DFT results

ωB97M-V//ωB97X-D3(BJ) gives the gas-phase dissociation Mo(iPr)Cl5⁺ (rearranged) → MoCl5⁺ + iPr (remark: not checked against measurements; far from the other functionals) a dissociation energy at 0 K of 3.35 eV.
ωB97M-V//ωB97X-D3(BJ) predicts that gas-phase bond cleavage in ScCl$_{3}$(CO)⁻ yielding ScCl$_{2}$(CO) + Cl⁻ (remark: not checked against measurements; unsure, as CCSD(T) disagrees) has a dissociation energy at 0 K of 3.12 eV.
ωB97M-V//ωB97X-D3(BJ) gives the gas-phase dissociation ScCl2(NHMe)⁻ → ScCl(NHMe)⁻ + Cl (remark: not checked against measurements) a dissociation energy at 0 K of 5.45 eV.
ωB97M-V//ωB97X-D3(BJ) predicts that the gas-phase reaction IrO(OH)⁻ → Ir(OH)⁻ + O (remark: not checked against measurements; a ground state's spin is unsure) has a dissociation energy at 0 K of 6.35 eV.
ωB97M-V//ωB97X-D3(BJ) gives the gas-phase dissociation GeCl2(NMe2)2⁻ → GeCl(NMe2)2⁻ + Cl (remark: not checked against measurements) a dissociation energy at 0 K of 2.51 eV.
ωB97M-V//ωB97X-D3(BJ) gives gas-phase bond cleavage in HfOBr⁻ yielding HfO + Br⁻ (remark: not checked against measurements) a dissociation energy at 0 K of 2.23 eV.
ωB97M-V//ωB97X-D3(BJ) predicts that cleavage of free RuCl2(CO)4⁺ into RuCl2(CO)3 and CO with the charge remaining on RuCl2(CO)3 (remark: not checked against measurements) has a dissociation energy at 0 K of 1.32 eV.
ωB97M-V//ωB97X-D3(BJ) gives the gas-phase dissociation Zr(MeCp)Me(OMe)⁻ → Zr(MeCp)(OMe)⁻ + CH3 (remark: not checked against measurements; a ground state's spin is unsure) a dissociation energy at 0 K of 2.84 eV.
ωB97M-V//ωB97X-D3(BJ) gives the gas-phase dissociation SiCl3(NEtMe)⁻ → SiCl2(NEtMe) + Cl⁻ (remark: not checked against measurements) a dissociation energy at 0 K of 1.41 eV.
ωB97M-V//ωB97X-D3(BJ) gives the gas-phase dissociation AsFBr⁻ → AsBr + F⁻ (remark: not checked against measurements; a ground state's spin is unsure) a dissociation energy at 0 K of 2.56 eV.
ωB97M-V//ωB97X-D3(BJ) gives the gas-phase dissociation GaMe(SMe)⁺ → Ga(SMe)⁺ + CH3 (remark: not checked against measurements) a dissociation energy at 0 K of 3.02 eV.
ωB97M-V//ωB97X-D3(BJ) gives the gas-phase dissociation TaEtCl3⁻ → TaCl3⁻ + C2H5 (remark: not checked against measurements; a ground state's spin is unsure) a dissociation energy at 0 K of 2.82 eV.
ωB97M-V//ωB97X-D3(BJ) predicts that cleavage of the free Sb(SH) cation into Sb⁺ and a neutral SH fragment (remark: not checked against measurements; an atom's spin-orbit lowering may be too small) has a dissociation energy at 0 K of 3.12 eV.
ωB97M-V//ωB97X-D3(BJ) gives the gas-phase fragmentation [W(CO)$_{3}$(N$_{2}$)]⁺ → [W(CO)$_{2}$(N$_{2}$)]⁺ + CO (remark: not checked against measurements; far from the other functionals) a dissociation energy at 0 K of 1.95 eV.
ωB97M-V//ωB97X-D3(BJ) gives the gas-phase dissociation SiEt(OMe)⁻ → Si(OMe)⁻ + C2H5 (remark: not checked against measurements) a dissociation energy at 0 K of 2.73 eV.
ωB97M-V//ωB97X-D3(BJ) gives the reaction ZnCl(OAc)⁺(g, rearranged) → Zn(OAc)⁺(g) + Cl(g) (remark: not checked against measurements) a dissociation energy at 0 K of 2.11 eV.